Computed values

HSE06@PBE run on MgZrO3 (R3c) finished: theoretical band-gap energy = 6.8 eV